Computed values

Formula, Space group, Method, Result
Ni4Cu3Ga2, P-3m1, r2SCAN meta-GGA, mean atoms-in-molecules (AIM) charge on Ni -0.18 e; mean atoms-in-molecules (AIM) charge on Cu 0.00 e; mean atoms-in-molecules (AIM) charge on Ga 0.37 e
La2Mg4PdAu, Amm2, r2SCAN meta-GGA, mean atoms-in-molecules (AIM) charge on La 1.18 e; mean atoms-in-molecules (AIM) charge on Mg 0.94 e; mean atoms-in-molecules (AIM) charge on Pd -3.12 e; mean atoms-in-molecules (AIM) charge on Au -3.01 e